Calculations on Sr₇In₃O₂ [Cmmm, No. 65] with r²SCAN+rVV10 yield an adhesion energy per unit area on Al(111) calculated with r2SCAN+rVV10 of 1.29 J/m^2 and an adhesion-to-cohesion ratio for contact with aluminum (111) at the r²SCAN-rVV10 level of 0.59.
Calculations on NiZnAl₂ [P4₂/mnm, No. 136] (partner: Al(111)) with r²SCAN+rVV10 yield an adhesion energy per unit area on Al(111) calculated with r2SCAN+rVV10 of 2.33 J/m^2.
Calculations on CaIn₂ [P6₃/mmc, No. 194] (partner: Al(111), face: (0 0 1)) with r²SCAN+rVV10 yield an adhesion energy per unit area on Al(111) calculated with r2SCAN+rVV10 of 1.19 J/m^2 and an adhesion-to-cohesion ratio for contact with aluminum (111) at the r²SCAN-rVV10 level of 0.54.
Calculations on NiCuAl₃ [P-3m1, No. 164] (partner: Al(111)) with r²SCAN+rVV10 yield an adhesion energy per unit area on Al(111) calculated with r2SCAN+rVV10 of 2.12 J/m^2, an adhesion-to-cohesion ratio for contact with aluminum (111) at the r²SCAN-rVV10 level of 0.96 and an Al(111) interface energy σ_int from r2SCAN+rVV10 of 0.71 J/m^2.